With r²SCAN+U, we obtain for the (10-14) surface plane of RhAu₂FeO₄ [R-3m] an E_surf of 0.97 J m-2.

Calculations on the (2-1-12) surface plane of Os₂CaO₆ [P-31m] with DFT-r2SCAN yield an E_surf of 1.03 J m-2.